Within r2SCAN, a neutral C interstitial in Ag5Pb2O6 (P-31m) (26-atom cell, from the pure elements) (remark: doubtful) is found to have a formation energy of 0.94 eV.